According to ωB97M-V/SMD//B3LYP-D4 with no outer waters, [AuCl3]²⁻ in aqueous solution (trigonal planar, singlet) has an Au IAO atomic charge of 0.45 e and an IAO atomic charge averaged over the Cl ligands of -0.82 e.

At the HSE06 (partly with r2SCAN force constants) + T-matrix and Boltzmann transport level, Sb-site Sn in aluminium antimonide (space group F-43m) (q = -1, defect density 1×10²⁰ cm⁻³, without phonon-carrier scattering) (remark: the same calculation in r2SCAN missed its lab check on dopants that give free carriers; the defect's scattering is probably a little low; the change in the bonds probably reaches beyond the atoms calculated) shows a drop in κ_lat at T = 300 K of 18 % and a thermal resistivity increment ΔW (300 K) of 3.3 m K/kW.

At the HSE06 ΔSCF on r2SCAN+rVV10 geometries level, a C atom (in C6H15HfO3; bonded to 3 H and C; one of 3 alike) of the adsorbed product of the step O-H* + Hf(OEt)4 → O-Hf(OEt)3* + EtOH on α-cristobalite SiO2(101) with 4.9 single silanols per nm² (coverage 0.61 per nm²) (remark: not checked against measurements; the product may have lower forms) shows a core-level C 1s binding-energy shift (relative to C bonded to 3 H and C in gaseous Hf(OEt)4) of -0.36 eV.

At the harmonic transition-state theory on RPBE//rev-vdW-DF2 level, cleavage of hydrogen from surface-bound CH2CHNCH2, with CH2CNCH2 and H both staying adsorbed, on NiSi2(111) terminated by silicon shows a log10 of the forward rate constant in s⁻¹ at 200 °C of -0.1, a log10 of the forward rate constant in s⁻¹ at 300 °C of 2.2, a log10 of the forward rate constant in s⁻¹ at 400 °C of 3.9, a log10 of the reverse reaction rate per site in s⁻¹ at unit coverages and 300 °C of 7.0 and a log₁₀ of the surface reaction probability per collision from the gas phase at 300 °C of -7.8.